Calculated properties

Formula	Symmetry	System	Theory	Remark	Electron work function [eV]	experimental value
molybdenum arsenide MoAs	P-6m2	(11-20) surface plane, 10.0 Å slab	DFT-HSE06	-	4.70	-
Ti-V-Mo compound TiV2Mo	F-43m	(110) surface plane, 4.3 Å slab	DFT-HSE06	-	4.41	-
HfNbCSn	-	(10-10)-oriented slab, ~8 Å thick, outermost Sn replaced by Ge	DFT-r2SCAN	-	3.91	-
yttrium cobalt silicide YCo2Si2	I4/mmm	(100) surface plane, 7.7 Å slab	DFT-r2SCAN	-	4.28	-
scandium zirconium titanium phosphide ScZrTi2P2	I4mm	(100) surface plane, 3.7 Å slab	DFT-PBEsol	-	3.58	-
Rh-Pt-Bi compound RhPt2Bi4	-	(001)-oriented slab, around 12 Å in thickness, indices relative to the ordered structure's axes	HISS+SOC	-	4.31	-
Nb-W-Pd compound Nb6WPd	I4/mmm	(100) surface plane, 6.9 Å slab	DFT-HSE06	-	4.33	-
La-Y-Ag-Zn compound LaYAgZn	F-43m	(110) surface plane, 12.9 Å slab	HSEsol	-	3.20	-
Mn-Fe-Pt-Ni compound Mn4Fe2PtNi3	P4mm	(110) surface plane, 6.0 Å slab	DFT-PBEsol	doubtful: the cells may be in different spin or electronic states, so their differences needn't come from the stated change	4.97	-
Ni-Bi compound NiBi4	P4/nbm	(100) surface plane, 9.7 Å slab	DFT (LDA)	-	3.99	-
bct Sn(001) surface	I4/mmm	11.8 Å slab	optB86b-vdW	-	4.28	Sn (I41/amd): work function = 4.35 eV
La-Pd-Bi compound LaPdBi2	P4/nmm	(101) surface plane, 8.4 Å slab	DFT-r2SCAN	-	4.18	-
Ru-Pt-Ni-Al compound Ru2PtNiAl4	P4mm	(110) surface plane, 8.5 Å slab	DFT-r2SCAN	-	4.87	-
Au-In-Sn compound Au3In2Sn	-	(010)-oriented slab, around 8 Å in thickness, indices relative to the ordered structure's axes	DFT-HSE06	-	3.93	-
Sc3PdNi2	P4/mmm	(110) surface, 8.9 Å film	DFT-r2SCAN	-	3.55	-
Ca2Fe2Ge2N(010) surface	C2/m	9.8 Å slab	r²SCAN+rVV10	-	3.87	-
W3GeSi5	-	(110)-oriented slab, thickness ≈ 9 Å	DFT-PBEsol	-	4.45	-
Sc-Zr-In compound ScZrIn	-	(100)-oriented slab, ~8 Å thick, outermost In replaced by Pb	DFT-r2SCAN	-	3.13	-
ruthenium platinum phosphide RuPtP	-	(110)-oriented slab, ~8 Å thick, outermost Pt replaced by Au	DFT-r2SCAN	-	4.69	-
HfNb2CN2	I4mm	(110) surface, 4.4 Å film	DFT-PBEsol	-	2.99	-
Ti-Rh compound Ti2Rh3	I4/mmm	(001) surface plane, 14.9 Å slab	rev-vdW-DF2	-	4.64	-
Mg-Ir-Co-Al compound MgIrCoAl	F-43m	(110) surface plane, 4.2 Å slab	r²SCAN+SOC	-	3.76	-
Rh-Cu-Al compound RhCu4Al5	P4/m	(101) surface plane, 10.9 Å slab	r²SCAN+rVV10	-	4.48	-
PdZrWSe6	-	Cl substituting for Se (site 4 of 6) in a sheet, 1 in 18	r²SCAN+SOC	doubtful	5.47	-
zirconium vanadium telluride Zr2VTe4	C2/m	(110) surface plane, 11.2 Å slab	DFT-PBEsol	-	4.45	-
Sc-Zn-Ga compound ScZn2Ga2	I4/mmm	(100) surface plane, 5.9 Å slab	DFT (LDA)	-	4.47	-
Au-Cu-Sn compound Au2CuSn3	C2/m	(100) surface plane, 13.0 Å slab	r²SCAN+SOC	-	4.62	-
Ba-Sn-Bi compound BaSnBi2	-	(001)-oriented slab, around 9 Å in thickness, indices relative to the ordered structure's axes	rMS-RPBEl	-	3.69	-
barium palladium phosphide BaPdP	I41md	(100) surface plane, 6.6 Å slab	DFT-PBEsol	-	3.19	-
Sc2InS	R-3m	(11-20) surface, 3.5 Å film	r²SCAN+D3(BJ)	-	3.54	-
Rh-Ni compound RhNi3	P63/mmc	(0001) surface plane, 6.1 Å slab	DFT-r2SCAN	-	5.01	-
Nb5Ir4Rh	P4/mmm	(101) surface, 11.2 Å film	optB88-vdW	-	4.00	-